At the r2SCAN level, HfZrO₄ [P2₁/m] shows a lowest zone-center optical phonon frequency (negative if imaginary) of 17.65 1/cm, a one-third of the trace of the high-frequency dielectric tensor of 2.950 and a direction-averaged n(0) of 1.718.